Q: What does GGA-PBEsol give for a (100)-oriented surface of As2Ga3N (space group #44) (d_slab = 5.6 Å)?
A: The specific surface energy is 0.7 J m-2.

Task: estimate the SevenNet-l3i5 (machine-learned potential) result for a (100)-oriented surface of Ni2Sc2Sn (space group #127) (d_slab = 3.6 Å).
Answer: specific surface energy 1.2 J m-2

Task: estimate the rigid-ion Morse (force field) result for the (100) surface of rutile GeO2 (space group P42/mnm) (6.7 Å film).
Answer: specific surface energy 2.1 J m-2

Q: What does PET-OMat-S (machine-learned potential) give for a (10-10)-oriented surface of SeTi (space group #194) (d_slab = 8.7 Å)?
A: The specific surface energy is 0.6 J m-2.

Task: estimate the PW91 result for the (100) surface of Y3Au2 (space group P4/mbm) (4.0 Å film) (remark: doubtful: it includes the strain energy of another functional's geometry).
Answer: specific surface energy 1.1 J m-2

Q: What does GGA-PBEsol give for a (010)-oriented surface of In2Mg (space group #12) (d_slab = 10.8 Å)?
A: The specific surface energy is 0.6 J m-2.

Q: What does PET-OMat-S (machine-learned potential) give for a (10-10)-oriented surface of CaGa2 (space group #194) (d_slab = 7.8 Å)?
A: The specific surface energy is 1.2 J m-2.

Task: estimate the GGA-PBE result for the (100) surface of SrAgNiAs2 (space group I-4m2) (8.5 Å film) (remark: doubtful: it includes the strain energy of another functional's geometry).
Answer: specific surface energy 0.6 J m-2

Q: What does WC give for the (110) surface of VMn (space group Pm-3m) (10.2 Å film) (remark: doubtful: it includes the strain energy of another functional's geometry)?
A: The specific surface energy is 3.4 J m-2.

Q: What does PBE+D3(BJ) give for the (100) surface of MgPbO2 (space group P4/nmm) (6.0 Å film) (remark: doubtful: it includes the strain energy of another functional's geometry)?
A: The specific surface energy is 1.0 J m-2.

Task: estimate the GGA-PBEsol result for a (110)-oriented surface of chalcopyrite CuGaSe2 (space group #122) (d_slab = 5.9 Å).
Answer: specific surface energy 0.4 J m-2

Q: What does r2SCAN+rVV10 give for a (001)-oriented surface of IrSi (space group #198) (d_slab = 9.5 Å) (remark: doubtful: it includes the strain energy of another functional's geometry)?
A: The specific surface energy is 1.7 J m-2.

Q: What does GGA-PBE give for a (010)-oriented surface of HfO4Sn (space group #65) (d_slab = 3.5 Å)?
A: The specific surface energy is 1.9 J m-2.

Task: estimate the PET-OMAD-S (machine-learned potential) result for the (11-20) surface of TlInS2-III (space group P63/mmc) (5.7 Å film).
Answer: specific surface energy 0.5 J m-2

Task: estimate the DFT-LDA result for a (010)-oriented surface of AlGa3N4 (space group #12) (d_slab = 7.5 Å) (remark: doubtful: it includes the strain energy of another functional's geometry).
Answer: specific surface energy 2.6 J m-2

Q: What does PET-OMAD-S (machine-learned potential) give for a (010)-oriented surface of C2CaMgN4 (space group #12) (d_slab = 3.4 Å)?
A: The specific surface energy is 0.5 J m-2.

Q: What does WC give for the (001) surface of CdO (space group Fm-3m) (11.6 Å film) (remark: doubtful: it includes the strain energy of another functional's geometry)?
A: The specific surface energy is 0.6 J m-2.
As measured, CdO (Fm-3m) has a mean surface energy of 0.5 J/m² (rough surface enthalpy from heat of dissolution of powder, heat of solution calorimetry).

Task: estimate the GGA-PBE result for a (010)-oriented surface of AlGaIn2P4 (space group #8) (d_slab = 6.1 Å).
Answer: specific surface energy 0.7 J m-2

Task: estimate the GGA-PBEsol result for the (001) surface of BaTeO3 (space group P21/m) (20.3 Å film).
Answer: specific surface energy 0.2 J m-2

Task: estimate the MACE-MPA-0 (machine-learned potential) result for the (110) surface of MoSi2-type Ti2Zn (space group I4/mmm) (10.6 Å film).
Answer: specific surface energy 1.6 J m-2

Task: estimate the r²SCAN result for a (010)-oriented surface of AgAuNb2Sc2 (space group #8) (d_slab = 4.5 Å).
Answer: specific surface energy 1.7 J m-2

Task: estimate the GGA-PBEsol result for a (010)-oriented surface of AlTa (space group #65) (d_slab = 14.8 Å) (remark: doubtful: it includes the strain energy of another functional's geometry).
Answer: specific surface energy 2.2 J m-2

Q: What does SevenNet-l3i5 (machine-learned potential) give for a (10-10)-oriented surface of wurtzite GaN (space group #186) (d_slab = 11.0 Å)?
A: The specific surface energy is 1.5 J m-2.

Task: estimate the BLYP result for a (11-20)-oriented surface of AgMg (space group #166) (d_slab = 4.5 Å) (remark: doubtful: it includes the strain energy of another functional's geometry).
Answer: specific surface energy 0.6 J m-2

Task: estimate the EAM (force field) result for the (101) surface of Pt3Al (space group I4/mcm) (4.5 Å film) (remark: doubtful).
Answer: specific surface energy 1.9 J m-2

Q: What does optB88-vdW give for a (110)-oriented surface of O5Ta2 (space group #65) (d_slab = 14.9 Å)?
A: The specific surface energy is 0.9 J m-2.

Q: What does GGA-PBEsol give for a (001)-oriented surface of alpha-Cr (d_slab = 7.0 Å) (remark: doubtful)?
A: The specific surface energy is 4.1 J m-2.
Experimentally, Cr (bcc, Im-3m) has a mean surface energy of 2.2 J/m².

Q: What does MACE-MPA-0 (machine-learned potential) give for the (0001) surface of hexagonal Na3Sb (space group P63/mmc) (4.7 Å film)?
A: The specific surface energy is 0.2 J m-2.

Task: estimate the MEAM (force field) result for a (110)-oriented surface of MnNi2 (space group #139) (d_slab = 9.3 Å).
Answer: specific surface energy 1.8 J m-2

Q: What does PET-OMat-S (machine-learned potential) give for a (11-20)-oriented surface of AlAs3GaIn (space group #156) (d_slab = 4.1 Å)?
A: The specific surface energy is 0.4 J m-2.

Task: estimate the RPBE result for a (100)-oriented surface of Ag2KSbTe4 (space group #121) (d_slab = 7.3 Å) (remark: doubtful: it includes the strain energy of another functional's geometry).
Answer: specific surface energy 0.1 J m-2

Task: estimate the GGA-PBE result for a (110)-oriented surface of AlNiRuTi (space group #99) (d_slab = 8.6 Å) (remark: doubtful: it includes the strain energy of another functional's geometry).
Answer: specific surface energy 1.8 J m-2